DFT results

According to r2SCAN+rVV10, the point defect In(Sn) (site 2 of 2) in TiSn4S10 in P-3m1, No. 164 (1 in every 16 substituted) (remark: doubtful) has a net spin moment of the cell of 1 μB.

At the r2SCAN+rVV10 level, the (11-20) face of Ca2AsI in R-3m, No. 166 (10.8 Å thick film) shows an electron affinity of 2.42 eV.

At the optB88-vdW level, the neutral point defect v(Au) (site 4 of 5) in Au5GaSn4 in P1, No. 1 (30-atom simulation cell) shows a density of states within about 0.4 eV of the Fermi level of 0.403 states/eV per atom.

According to DFT (PBEsol), the (0 1 0) face of Y2CrMnO6 in P21/c, No. 14 (5.6 Å thick film) (remark: not the ground state) has a theoretical band gap of 0.41 eV.

According to PBEsol+D3(BJ), Na4H8InBO8Cl2 in P-4m2, No. 115 (remark: doubtful: it includes the strain energy of another functional's geometry) has an energy of mixing from Na2H4BO4Cl and Na2H4InO4Cl in the P4/nmm structure of -0.925 meV/atom.

According to r2SCAN meta-GGA, the neutral point defect As(P) (site 3 of 3) in In6P5As in C2, No. 5 (36-atom simulation cell) has a mean outward shift of the defect site's first shell of neighbours of 0.061 Å and a largest shift of a host atom of 0.061 Å.

At the HSE06 hybrid DFT level, CsLaTe2 in P63/mmc (remark: doubtful: it includes the strain energy of another functional's geometry) shows a formation energy of -1.71 eV per atom.

According to HSE06 hybrid DFT, LaFeF6 in Fm-3m has a volume of 19.4 Å³ per atom.

According to HSE06 hybrid DFT, LaZnGe2 in Cmcm, No. 63 has a theoretical band gap of 0.00 eV.

At the r2SCAN meta-GGA level, the (101) surface of Hf5PtZn4 in P4/mmm (6.5 Å film) shows a work function of 4.12 eV.

At the DFT (PBEsol) level, Hf2Nb2TiC5 in R3m shows a density of states within about 0.4 eV of the Fermi level of 0.285 states/eV per atom.

According to DFT (PBEsol), Ga8N2As3PSb2 in C2, No. 5 has a volume of 20.0 Å³ per atom.

At the r2SCAN+rVV10+SOC level, the (10-10) face of BaY3Ru in P63/mmc, No. 194 (20.2 Å thick film) (remark: doubtful: it includes the strain energy of another functional's geometry) shows a surface energy of 0.70 J/m².

According to r2SCAN meta-GGA, the (110) surface of Sc2TiAs3 in I4/mmm (10.6 Å film) has a surface energy of 0.64 J/m².

At the r2SCAN meta-GGA level, the (1 1 0) face of Mn2Ni4Zn3 in C2/m, No. 12 (9.9 Å thick film) shows a work function of 4.23 eV.

According to rMS-RPBEl, a slab model of the (001) surface of LiYbO2 (t ≈ 7 Å, outermost Yb atoms replaced with Fe) has a work function of 4.22 eV.